* monoclinic zirconia in P21/c, No. 14, Ru_Zr center, charge 0, spin 1, about C1 symmetry, nucleus: Zr with 7 O at 2.06 to 2.30 Å, 3.34 Å from the atom with the most spin: DD-PBE0 on HSE06 geometries (remark: hardly checked against measurements for such a metal; the isotropic part is numerically unsure by about 3 MHz; the isotropic part lacks core polarization) isotropic hyperfine parameter a for zirconium-91 -7.67 MHz
* ordered Hf0.5Zr0.5O2 in Pc, No. 7, nearest-neighbor Ga_Hf–La_Hf pair, polar orthorhombic phase, Hf and Zr in alternate (001) planes, charge -1, spin 1/2, about C1 symmetry, nucleus: Zr with 7 O at 2.05 to 2.24 Å, 2.24 Å from the atom with the most spin: DD-PBE0 on HSE06 geometries (remark: this charge is never the stable one; the isotropic part is numerically unsure by about 3 MHz; the isotropic part lacks core polarization) isotropic hyperfine parameter a for zirconium-91 12.9 MHz